Computed values

crystal; space group; system; method; electron effective mass [m₀]
alpha-GaPO4; P3121; -2.4% biaxial strain in the (0001) plane; DFT (PBE); 0.51
Ba3GeTe4; #221; -; RPBE; 0.16